DFT results

hcp ruthenium, (0001) surface, 8.5 Å film
functional: PET-OMAD-S (machine-learned potential)
surface energy: 2.76 J/m²

ordered W0.25Mo0.75Se2 [Pmm2, #25], Bi substituting for Mo (Bi_Mo) (site 2 of 3), 1 in 6
functional: PBE+D3(BJ)
lattice constant a: 3.370 Å
lattice constant b: 12.60 Å
lattice constant c: 5.868 Å
mean distance from the doped site to its 6 nearest neighbours: 2.763 Å
change in volume per atom: 4.985 %

Ag2NaSbS4 [I-42m, #121], (100) surface, 12.1 Å film
functional: DFT (LDA)
mean distance to the nearest neighbour: 2.406 Å
distance between the film's outermost nuclei: 11.82 Å
shortest distance between two atoms: 2.330 Å

Hf4AuZn [C2/m]
functional: DFT-PBEsol
formation energy: -0.33 eV per atom

W3Nb2S5Se5 [Cm, #8]
functional: PBE+D3(BJ)
lattice constant a: 12.38 Å
lattice constant b: 3.282 Å
lattice constant c: 14.72 Å
density: 7.508 g/cm³
mean distance to the nearest neighbour: 2.463 Å
β of the conventional cell: 106.9 °

LaAu [Pm-3m], (110) surface, 21.0 Å film
functional: RPBE
remark: doubtful: it includes the strain energy of another functional's geometry
surface energy: 0.49 J/m²

NiIrGe2 [Pmn2_1, #31], (100) surface, 7.2 Å film
functional: MACE-MPA-0 (machine-learned potential)
surface energy: 1.37 J/m²

La2NbCrGe6 [P-3m1]
functional: SevenNet-0 (machine-learned potential)
transverse speed of sound in a polycrystal: 2.203 km/s
elastic Debye temperature: 270.3 K